Q: What does HSE06 + spin-orbit coupling give for holes in KPd2O3 [R-3m]?
A: The Seebeck coefficient S at T = 300 K and doping concentration 1e+18 cm⁻³ is 588 uV/K, the Seebeck coefficient S at T = 300 K and doping concentration 1e+19 cm⁻³ is 390 uV/K, the Seebeck coefficient S at T = 300 K and doping concentration 1e+20 cm⁻³ is 194 uV/K and the Seebeck coefficient S at T = 300 K and doping concentration 1e+21 cm⁻³ is 49 uV/K.

Q: What does r²SCAN+rVV10 give for Ag2HgSiTeS3 [Cm]?
A: The vib. free energy (50 K) is 31 meV atom⁻¹, the vib. free energy (100 K) is 24 meV atom⁻¹, the vib. free energy (200 K) is -2 meV atom⁻¹, the vib. free energy (298 K) is -38 meV atom⁻¹, the vib. free energy (600 K) is -191 meV atom⁻¹ and the vib. free energy (1000 K) is -452 meV atom⁻¹.

Q: What does r²SCAN+rVV10 give for Mg2In2Te5 [P-3m1]?
A: The vib. free energy (50 K) is 20 meV atom⁻¹, the vib. free energy (100 K) is 13 meV atom⁻¹, the vib. free energy (200 K) is -16 meV atom⁻¹, the vib. free energy (298 K) is -56 meV atom⁻¹, the vib. free energy (600 K) is -223 meV atom⁻¹ and the vib. free energy (1000 K) is -504 meV atom⁻¹.

Task: estimate the r2SCAN result for Mg2V2O7 [C2/c] (remark: without LO-TO splitting).
Answer: highest Γ-point phonon frequency 996 cm-1

Q: What does r2SCAN give for Cu2SiSe3 [Cmc21]?
A: The maximum TSM electromechanical coupling k² is 0.2 %, the largest thin-film piezoelectric coefficient e_31,f is 0.15 C m⁻² and the maximum thin-film energy harvesting figure of merit is 0.2 GPa.

Q: What does r2SCAN give for ordered Mg0.25Zn0.75Se [I-42m]?
A: The linear thermal expansion coefficient α_a at 300 K is 7.2 10⁻⁶/K, the linear thermal expansion coefficient α_b at 300 K is 7.2 10⁻⁶/K and the coefficient of thermal expansion (CTE) in the c direction at 300 K is 7.7 10⁻⁶/K.

Task: estimate the r²SCAN+U and HSE06 result for CrSnMoO6 [P42nm] (remark: signs depend on the cell's orientation).
Answer: piezoelectric stress coefficient e15 0.20 C m⁻², piezoelectric stress coefficient e31 0.05 C m⁻² and piezoelectric stress coefficient e33 -0.22 C m⁻²

Task: estimate the r²SCAN+U and HSE06 result for orthorhombic Cr2Mo3O12.
Answer: highest polar LO phonon frequency 1013 cm-1

Task: estimate the r²SCAN+U and HSE06 result for LiFeSe4O10 [Pnc2].
Answer: C11 70.8 GPa, C12 43.8 GPa, C13 32.8 GPa, C22 112 GPa, C23 36.0 GPa and C33 125 GPa

Q: What does r²SCAN+rVV10 give for Rb2CdCl4 [I4/mmm]?
A: The volume per atom is 30.8 Å³/atom.

Q: What does r2SCAN give for cotunnite-type ThS2?
A: The c_V(298 K) is 0.233 J g⁻¹ K⁻¹.

Task: estimate the r2SCAN result for K2MgMo2O8·2H2O [P-1].
Answer: c_V(298 K) 0.686 J g⁻¹ K⁻¹